We ran LAK ΔSCF on r2SCAN geometries on a Ga atom (with a share of the trapped electrons; neighbours O at 1.96, 1.97 and 1.97 Å; nearest metal Zn at 2.41 Å; 2.56 Å from the defect) at interstitial H (charge -1; as a hydroxyl; nearest metals Zn at 2.4 Å, Ga at 2.5 Å, Ga at 2.6 Å, Zn at 2.7 Å and Ga at 3.0 Å) in gallium zinc oxide (amorphous, 1 Ga per 1 Zn) (remark: not checked against measurements; a learned potential made the glass; metals trap two of the electrons; includes a lasting rearrangement of the glass; without the cell's charged background, about 0.2 eV higher per unit of positive charge) and found that its ΔE_B(Ga 2p) with respect to the pristine-film Ga average is -0.12 eV.
When a Ga atom (neighbours O at 1.83, 1.85, 1.87 and 1.92 Å; nearest metal Ga at 3.13 Å; 2.21 Å from the defect) at interstitial H (charge +1; as a hydroxyl; nearest metals Ga at 2.2 Å, Ga at 2.4 Å, Zn at 2.5 Å, Zn at 2.7 Å and Zn at 2.9 Å) in gallium zinc oxide (amorphous, 1 Ga per 2 Zn) is calculated with r2SCAN ΔSCF (remark: not checked against measurements; a learned potential made the glass; without the cell's charged background, about 0.2 eV higher per unit of positive charge), the ΔE_B(Ga 2p) with respect to the pristine-film Ga average is 0.38 eV.
When the H–vacancy complex (H_i–V_P) in zinc-blende gallium monophosphide (charge +2, atom: Ga with 3 P at 2.29 to 2.30 Å, 2.8 Å from the defect) is calculated with r2SCAN ΔSCF (remark: such values missed their lab check, which had only other elements; one k-point can split like atoms by about 0.3 eV), the Ga 2p binding energy shift with respect to the pristine bulk is 1.16 eV, the initial-state contribution to the Ga 2p core-level shift relative to the perfect crystal is 1.20 eV and the screening contribution to the Ga 2p binding-energy shift with respect to the pristine crystal is -0.04 eV.
When a Ga atom (neighbours O at 1.88, 1.88, 1.92 and 2.03 Å; H at 1.69 Å; nearest metal Ga at 3.01 Å; 1.69 Å from the defect) at an O vacancy holding one H (charge -1; as H on metal; the missing O was bonded to 1 In, 1 Ga and 1 Zn; nearest metals Ga at 1.7 Å, Zn at 1.7 Å, In at 2.4 Å, Ga at 2.6 Å and In at 2.9 Å) in amorphous InGaZnO4 (a-InGaZnO4) is calculated with r2SCAN ΔSCF (remark: not checked against measurements; a learned potential made the glass; it may ionize in a larger cell; metals trap two of the electrons, and in HSE06 such forms are almost never as stable as charge +1; without the cell's charged background, about 0.2 eV higher per unit of positive charge), the ΔE_B(Ga 2p) with respect to the pristine-film Ga average is -0.36 eV.
When a Ga atom (with a share of the trapped electrons; neighbours O at 1.85, 1.90 and 1.93 Å; nearest metal Ga at 2.44 Å; 1.69 Å from the defect) at an O vacancy (charge 0; the missing O was bonded to 1 In and 2 Ga; nearest metals Ga at 1.7 Å, Ga at 1.8 Å, In at 2.6 Å, In at 3.2 Å and Zn at 3.5 Å) in a-In–Ga–Zn–O with cation ratio In:Ga:Zn = 2:3:1 is calculated with LAK ΔSCF on r2SCAN geometries (remark: not checked against measurements; a learned potential made the glass), the ΔE_B(Ga 2p) with respect to the pristine-film Ga average is -0.14 eV.
When a Ga atom (neighbours O at 1.85, 1.86, 1.94 and 2.05 Å; H at 1.80 Å; nearest metal Ga at 2.91 Å; 1.6 Å from the defect) at an O vacancy holding one H (charge +1; as H on metal; the missing O was bonded to 1 In and 2 Ga; nearest metals Ga at 1.6 Å, In at 2.1 Å, Ga at 2.1 Å, In at 3.5 Å and Ga at 3.7 Å) in indium gallium oxide (amorphous, 1 In per 1 Ga) is calculated with LAK ΔSCF on r2SCAN geometries (remark: not checked against measurements; a learned potential made the glass; without the cell's charged background, about 0.2 eV higher per unit of positive charge), the ΔE_B(Ga 2p) with respect to the pristine-film Ga average is 0.43 eV.
When a Ga atom (neighbours O at 1.80, 1.84, 1.84 and 1.94 Å; nearest metal Ga at 3.29 Å; 2.43 Å from the defect) at interstitial H (charge +1; as a hydroxyl; nearest metals Ga at 2.4 Å, In at 2.6 Å, In at 2.7 Å, In at 3.4 Å and In at 3.6 Å) in indium gallium oxide (amorphous, 3 In per 1 Ga) is calculated with LAK ΔSCF on r2SCAN geometries (remark: not checked against measurements; a learned potential made the glass; without the cell's charged background, about 0.2 eV higher per unit of positive charge), the ΔE_B(Ga 2p) with respect to the pristine-film Ga average is 0.71 eV.
We ran HSE06 ΔSCF on r2SCAN geometries on a Ga atom (neighbours O at 1.87, 1.88, 1.92, 1.97 and 2.06 Å; nearest metal Ga at 2.87 Å; 2.35 Å from the defect) at interstitial H (charge +1; as a hydroxyl; nearest metals Ga at 2.3 Å, Ga at 2.4 Å, In at 2.8 Å, Ga at 3.0 Å and Ga at 3.0 Å) in amorphous In-Ga oxide (In:Ga = 1:2) (remark: not checked against measurements; a learned potential made the glass; without the cell's charged background, about 0.2 eV higher per unit of positive charge) and found that its ΔE_B(Ga 2p) with respect to the pristine-film Ga average is 0.32 eV.
We ran HSE06 ΔSCF on a Ga atom (bonded to 3 N at 1.98 to 2.10 Å and 1 Ga at 2.67 Å; 1.8 Å from the defect's centre; 1.7 Å into the Al0.25Ga0.75N from the interface at the Ga face (0001) of GaN) at an N vacancy (charge -1; 1.0 Å into the Al0.25Ga0.75N from the interface at the Ga face (0001) of GaN) in a stack of coherent epitaxial film of Al0.25Ga0.75N on the (0001) surface of GaN (remark: atoms' shifts narrowly missed their lab check; one small model of the interface; the alloy is an ordered stand-in) and found that its ΔE_B(Ga 2p) relative to the same atom in the defect-free system is -0.86 eV.
We ran HSE06 ΔSCF on r2SCAN geometries on a Ga atom (neighbours O at 1.82, 1.82, 1.83 and 1.93 Å; nearest metal Zn at 3.04 Å; 2.48 Å from the defect) at interstitial H (charge +1; as a hydroxyl; nearest metals Ga at 2.5 Å, Zn at 2.6 Å, Zn at 2.9 Å, Zn at 2.9 Å and Zn at 3.0 Å) in amorphous Ga-Zn oxide (Ga:Zn = 1:5) (remark: not checked against measurements; a learned potential made the glass; without the cell's charged background, about 0.2 eV higher per unit of positive charge) and found that its ΔE_B(Ga 2p) with respect to the pristine-film Ga average is 0.68 eV.
We ran r2SCAN ΔSCF on HSE06 geometries on a Ga atom (bonded to 1 O at 1.89 Å and 3 N at 1.89 to 1.95 Å; bonded to the added O; 1.5 Å into the GaN from the interface at the N face (000-1) of GaN) at an N dangling bond (backed by three Ga) with O in place of the N (charge 0; 1.1 Å into the GaN from the interface at the N face (000-1) of GaN) in a stack of SiO2/GaN structure with polar interfaces (remark: atoms' shifts narrowly missed their lab check; one small model of the interface) and found that its ΔE_B(Ga 2p) with respect to the mean E_B inside the GaN without the defect is 0.20 eV.
We ran LAK ΔSCF on r2SCAN geometries on a Ga atom (neighbours O at 1.83, 1.84 and 1.91 Å; H at 1.64 Å; nearest metal Zn at 3.16 Å; 1.64 Å from the defect) at interstitial H (charge -1; as H on metal; nearest metals Ga at 1.6 Å, Zn at 1.8 Å, Zn at 3.0 Å, Ga at 3.4 Å and Ga at 3.4 Å) in gallium zinc oxide (amorphous, 2 Ga per 1 Zn) (remark: not checked against measurements; a learned potential made the glass; usually not the lowest form at this charge; without the cell's charged background, about 0.2 eV higher per unit of positive charge) and found that its ΔE_B(Ga 2p) with respect to the pristine-film Ga average is -0.46 eV.
When a Ga atom (neighbours O at 1.87, 1.88, 1.89 and 2.09 Å; H at 1.63 Å; nearest metal Ga at 2.65 Å; 1.63 Å from the defect) at an O vacancy holding one H (charge -1; as H on metal; the missing O was bonded to 2 Ga and 2 Zn; nearest metals Zn at 1.6 Å, Ga at 1.8 Å, Ga at 2.1 Å, Zn at 2.2 Å and Ga at 3.2 Å) in gallium zinc oxide (amorphous, 5 Ga per 1 Zn) is calculated with LAK ΔSCF on r2SCAN geometries (remark: not checked against measurements; a learned potential made the glass; metals trap two of the electrons; without the cell's charged background, about 0.2 eV higher per unit of positive charge), the ΔE_B(Ga 2p) with respect to the pristine-film Ga average is -0.34 eV.
When a Ga atom (neighbours O at 1.85, 1.89 and 1.93 Å; H at 1.55 Å; nearest metal Zn at 3.10 Å; 1.55 Å from the defect) at an O vacancy holding two H (charge 0; as two H on metals; the missing O was bonded to 2 Ga and 1 Zn; nearest metals Ga at 1.8 Å, Ga at 2.4 Å, Zn at 2.6 Å, Ga at 3.0 Å and Ga at 3.6 Å) in amorphous In-Ga-Zn oxide (In:Ga:Zn = 1:4:1) is calculated with HSE06 ΔSCF on r2SCAN geometries (remark: not checked against measurements; a learned potential made the glass; includes a lasting rearrangement of the glass), the ΔE_B(Ga 2p) with respect to the pristine-film Ga average is -0.02 eV.
When the Cu–Ga complex (Cu_i–Ga_Al) in α-aluminium oxide [R-3c, No. 167] (charge +1, atom: Ga with 6 O at 1.87 to 2.12 Å, part of the defect) is calculated with PBEsol ΔSCF on r2SCAN geometries (remark: such values missed their lab check, which had only other elements), the Ga 2p core-level shift with respect to Ga_Al in the 0 charge state is 0.57 eV.
We ran LAK ΔSCF on r2SCAN geometries on a Ga atom (neighbours O at 1.81, 1.83, 1.88 and 2.07 Å; nearest metal Ga at 2.84 Å; 2.88 Å from the defect) at an O vacancy (charge +2; the missing O was bonded to 1 In and 2 Ga; nearest metals In at 2.3 Å, Ga at 2.5 Å, Ga at 2.9 Å, Ga at 3.1 Å and Ga at 3.3 Å) in indium gallium oxide (amorphous, 1 In per 5 Ga) (remark: not checked against measurements; a learned potential made the glass; includes a lasting rearrangement of the glass; without the cell's charged background, about 0.2 eV higher per unit of positive charge) and found that its ΔE_B(Ga 2p) with respect to the pristine-film Ga average is 0.90 eV.